Calculated properties

We ran rev-vdW-DF2 on an ordered monolayer of the thiol C12H23F3S (R-SH → RS* + ½ H2, R = 12,12,12-trifluorododecyl) on Rh(111) (clean surface) (4.02 molecules per nm², 1 per cell) (remark: this kind of calculation missed its lab check) and found that its monolayer thickness (from the uncoated surface's top atom to the molecules', not counting H) is 14.0 Å.
We ran rev-vdW-DF2 on an ordered monolayer of the phosphonic acid C12H27O3P (R-PO(OH)2 → RPO3H* + H*, R = dodecyl, H* on a surface anion) on pristine (0001) surface of hexagonal La₂O₃ (2.99 molecules per nm², 2 per cell) (remark: this kind of calculation missed its lab check; protons moved, so the layer isn't quite the equation's product; includes a rearrangement of the surface) and found that its monolayer thickness (from the uncoated surface's top atom to the molecules', not counting H) is 10.8 Å.